crystal, method, remark, energy of the Ni interstitial or interstitialcy above the most stable state of Ni there [eV]
Ni diffusion along the Σ5 (001) twist grain boundary in fcc Cu, DFT-PBEsol, the same calculation in r2SCAN missed its lab check; may depend on the cell's width, 0.72